Compound	Symmetry	System	Functional	Remark	Result
PbSn$_{3}$O$_{4}$	Pmm2	-	PBE+D3(BJ)	-	V/N 18.2 Å^3/atom
GeSi$_{5}$N$_{8}$	I$\bar{4}$	neutral antisite germanium on the silicon sublattice (Ge$_\text{Si}$) (site 2 of 2), vs. pure elements, 28 atoms/cell	LAK	doubtful: it includes the strain energy of another functional's geometry	ΔE$_{f}$ 2.83 eV
Si$_{5}$C	P$\bar{6}$m2	neutral carbon vacancy (V$_\text{C}$), 36-atom simulation cell, Si-rich chemical potentials	LAK	doubtful: it includes the strain energy of another functional's geometry	ΔE$_{f}$ 2.34 eV
WVS4	C2/m	sheet, 2 layers	PBE+D3(BJ)	-	average nearest-neighbor distance 2.357 Å; distance between the outermost atomic planes 8.978 Å; avg. interlayer spacing 5.914 Å